Simulation summary

When the (100) surface of Ga2 Hf1 Y2 [P4/mbm, tetragonal] (slab thickness = 18.2 Å) is calculated with PBEsol, the surface energy σ is 1.74 J/m². We ran r2SCAN on the (100) surface of Mn2 O8 Sn3 [C2/m, monoclinic] (slab thickness = 10.0 Å) and found that its total magnetic moment per atom is 0.77 μB per atom. We ran TM on the (100) surface of Ge2 Ni2 Zr1 [P4/nmm, tetragonal] (slab thickness = 3.8 Å) (remark: doubtful: it includes the strain energy of another functional's geometry) and found that its surface energy σ is 1.82 J/m². When CsCl-type IrAl is calculated with rev-vdW-DF2, the electronic DOS in a window of about ±0.4 eV centered on the Fermi energy is 0.377 states/eV per atom. When Cd replacing Hf in Hf1 Ni2 Si2 [I4/mmm, tetragonal] (site fraction 1/5) is calculated with LDA (remark: doubtful: it includes the strain energy of another functional's geometry), the energy of substitution is 3.68 eV. We ran r2SCAN+SOC on a neutral Y vacancy in Ag1 Pd1 Y2 [P4/mmm, tetragonal] (32-atom simulation cell, with respect to the elemental phases) (remark: doubtful: it includes the strain energy of another functional's geometry) and found that its defect formation enthalpy ΔH_f is 1.76 eV. When Zr replacing Ti in Pt7 Ti1 [C2/m, monoclinic] (site fraction 1/4) is calculated with rev-vdW-DF2, the electronic DOS in a window of about ±0.4 eV centered on the Fermi energy is 0.844 states/eV per atom. We ran r2SCAN on the (100) surface of Au1 Ba1 Mg2 Zn1 [I4mm, tetragonal] (slab thickness = 6.7 Å) and found that its work function Φ is 3.13 eV. We ran PBEsol on Sr replacing La in B1 Ir2 La1 Zn2 [P4/mmm, tetragonal] (site fraction 1/4) and found that its electronic DOS in a window of about ±0.4 eV centered on the Fermi energy is 0.304 states/eV per atom. We ran HSE06 on the (001) surface of S2 Te2 Y3 [C2/m, monoclinic] (slab thickness = 7.2 Å) and found that its calculated bandgap energy is 0.00 eV. When As substituting for O (site 3 of 3) in Ba2WO3F4 [Cc] (1 in 12) is calculated with r2SCAN+D3(BJ), the calculated max. energy gap near E_F is 1.333 eV and the calculated occupied-unoccupied gap is 1.333 eV. When Cu replacing In (site 2 of 2) in super-Cmcm indium antimonide (site fraction 1/12) is calculated with AM05, the electronic DOS in a window of about ±0.4 eV centered on the Fermi energy is 0.388 states/eV per atom. We ran r2SCAN on the (010) surface of Mo2 Rh1 Ta3 [Cmmm, orthorhombic] (slab thickness = 6.7 Å) and found that its surface energy σ is 3.34 J/m². When the (010) surface of Bi2 Cs2 Pd1 [Cmcm, orthorhombic] (slab thickness = 15.1 Å) is calculated with HSE06, the ionization energy is 2.61 eV. We ran SG4 on the (11-20) surface of Pb2 S2 Sn1 Te1 [P-3m1, trigonal] (slab thickness = 4.3 Å) and found that its ionization energy is 4.61 eV. We ran PBEsol on Fe2 O3 Pr2 Se2 [I4/mmm, tetragonal] and found that its calculated bandgap energy is 0.00 eV. We ran r2SCAN on Au5 Bi4 Cu1 [I4, tetragonal] and found that its stiffness matrix element C33 is 113.2 GPa, its stiffness matrix element C44 is 16.96 GPa, its Poisson's ratio (Hill) is 0.380, its aggregate compressional wave velocity V_P is 2.713 km s⁻¹, its transverse elastic wave velocity in the polycrystal is 1.194 km s⁻¹ and its elastic-constant Debye temperature T_D is 141.9 K. We ran LDA on a neutral Pb-on-Se antisite (next to 6 Pb) in Pb4 S3 Se2 Sn1 [Imm2, orthorhombic] (30-atom simulation cell, with respect to the elemental phases) (remark: doubtful: it includes the strain energy of another functional's geometry) and found that its defect formation enthalpy ΔH_f is 2.41 eV. When Ca2Pd4InSn [P-3m1] is calculated with PBEsol, the calculated bandgap energy is 0.00 eV. When AgAsSe [Pnma] is calculated with PET-OMAD-S (machine-learned potential), the formation enthalpy is -0.01 eV atom⁻¹. When the (101) surface of Ir4 Ni1 W5 [P4/mmm, tetragonal] (slab thickness = 10.8 Å) is calculated with r2SCAN+rVV10, the surface energy σ is 3.83 J/m². We ran HSE06 on Cl replacing O in lanthanum titanium trioxide (LaTiO3) [R-3c, rhombohedral] (site fraction 1/18) and found that its energy of substitution is 4.21 eV. We ran LDA on a sheet of I1 La1 Tl1 [P-3m1, trigonal] (thickness 1 layer) and found that its ionization energy is 4.31 eV. When CrAu8Ag2 [P-1] is calculated with HISS (remark: not the ground state), the electronic DOS in a window of about ±0.4 eV centered on the Fermi energy is 0.233 states/eV per atom, the spin polarisation of the electronic states near the Fermi level is 3.82 % and the highest spin magnetic moment among all atomic sites is 4.240 μB. When Ag4 Au1 [I4/mmm, tetragonal] is calculated with PET-OMat-S (machine-learned potential), the stiffness matrix element C44 is 33.85 GPa, the Poisson's ratio (Hill) is 0.394, the aggregate compressional wave velocity V_P is 3.260 km s⁻¹, the transverse elastic wave velocity in the polycrystal is 1.365 km s⁻¹ and the elastic-constant Debye temperature T_D is 175.9 K. We ran r2SCAN+rVV10 on the (111) surface of Ni6Zn2N [Fm-3m] (4.2 Å film) and found that its work function Φ is 5.32 eV. When Ni replacing Cu (site 3 of 4) in Cu9 Pd1 Rh2 [P4/mmm, tetragonal] (site fraction 1/36) is calculated with r2SCAN, the electronic DOS in a window of about ±0.4 eV centered on the Fermi energy is 0.719 states/eV per atom. When Ru replacing Sn in cubic barium stannate [Pm-3m, cubic] (site fraction 1/8) is calculated with r2SCAN, the cell length a is 4.119 Å, the average bond length at the dopant site (6 nearest neighbors) is 2.030 Å and the change in cell volume per atom is -0.899 %. When a (110) film of Pd8Cu (about 12 Å thick ({100} on the underlying cubic axes), with Ni for the outermost Pd) is calculated with mBEEF, the work function Φ is 4.26 eV. We ran r2SCAN+rVV10 on P replacing Si (site 7 of 7) in Ge1 Si13 [Cm, monoclinic] (site fraction 1/65) and found that its calculated max. energy gap near E_F is 0.639 eV and its calculated occupied-unoccupied gap is 0.000 eV. We ran HISS on N4 Pb1 Si3 Ti8 [R-3m, rhombohedral] and found that its atomic volume is 12.8 Å³/atom. We ran HSE06 on a neutral Ca-on-Al antisite in Al1 Ca1 Ge1 Pt2 [P4/nmm, tetragonal] (30-atom simulation cell, with respect to the elemental phases) (remark: doubtful: it includes the strain energy of another functional's geometry) and found that its defect formation enthalpy ΔH_f is 1.59 eV.